DFT results

orthorhombic As2S2Se (space group Pnnm, #58) was studied in DFT-r2SCAN, where its volume per atom equals 23.3 A^3/atom.